PBE+D3(BJ) run on Zn2PBr in P3m1, sheet, 2 layers (remark: doubtful) finished: EA = 3.95 eV